AuGaAl [F-43m] by r2SCAN meta-GGA -> volume 18.3 Å^3/atom
GaCoV₄C₂ [P-6m2] by r2SCAN meta-GGA -> plasma frequency ω_p 1.53 eV, rms band velocity at the Fermi level 1.52 ×10⁵ m/s, ρλ 34.9 ×10⁻¹⁶ Ω m², lowest plasma frequency ω_p 1.10 eV, largest principal plasma frequency 1.71 eV, product of resistivity and electron mean free path along the most favourable axis 28.5 ×10⁻¹⁶ Ω m²
CoTa₄C₂ [Cmcm] by r2SCAN meta-GGA -> average Bader volume per Ta atom 13.4 Å^3, average Bader volume per Co atom 16.1 Å^3, average Bader volume per C atom 11.5 Å^3
Ni₃ScGe₂ [P6₃/mmc] by r2SCAN meta-GGA -> ρ × λ (worst axis) 24.9 ×10⁻¹⁶ Ω m²
BiGaInAg [F-43m] by r2SCAN meta-GGA -> orbital-resolved DOS at E_F for Bi 6p (eV⁻¹ per Bi atom) 0.15
SrGe₂S₅ [Fd-3m] by r2SCAN+rVV10 -> shortest Ge–S bond length 2.14 Å, shortest Sr–S bond length 3.16 Å
Sn₅Pt₃Eu₂ [Cmc2₁] by r2SCAN meta-GGA -> D(E_F) with spin-orbit interaction 0.70 per eV per atom
Co6AlGe [P4/mmm] by r2SCAN meta-GGA -> R at λ = 450 nm 47 %, R at λ = 550 nm 61 %, R at λ = 633 nm 64 %, R at λ = 650 nm 65 %
Ru₂Ca₂Ge₂C [C2/m] by r2SCAN meta-GGA -> elastic stiffness constant C44 62.7 GPa, elastic stiffness constant C55 47.0 GPa, elastic stiffness constant C66 49.3 GPa, elastic stiffness constant C15 11.8 GPa, elastic stiffness constant C25 9.9 GPa, elastic stiffness constant C35 -14.5 GPa
TiSnP₂O₈ [P2₁/m] by r2SCAN meta-GGA -> bulk modulus 43.2 GPa
RuCoFeGe [F-43m] by r2SCAN meta-GGA -> elastic stiffness constant C11 287 GPa, elastic stiffness constant C12 193 GPa, elastic stiffness constant C44 119 GPa
ZnSc₃C [Pm-3m] by r2SCAN meta-GGA -> shear modulus G 74.2 GPa, Young's modulus of elasticity 178 GPa, lateral contraction ratio ν 0.20, calculated density 3.89 g cm⁻³, bulk modulus 99.7 GPa, universal anisotropy index (5G_V/G_R + K_V/K_R − 6) 0.02
PuPbKCl₆ [P4₂nm] by r2SCAN+rVV10 -> local magnetic moment on Pu 4.71 Bohr magnetons
PtNaRbP₂ [Cmcm] by r2SCAN meta-GGA -> elastic stiffness constant C44 22.2 GPa, elastic stiffness constant C55 12.3 GPa, elastic stiffness constant C66 19.7 GPa
YSe₃ [Cmcm] by r2SCAN+rVV10 -> orbital-resolved DOS at E_F for Y 4d (eV⁻¹ per Y atom) 0.020, orbital-resolved DOS at E_F for Se 4p (eV⁻¹ per Se atom) 0.21
tetragonal Mn2B [I4/mcm] by r2SCAN meta-GGA -> Re(ε) at 633 nm 8.6, imaginary part of the relative permittivity at 633 nm 28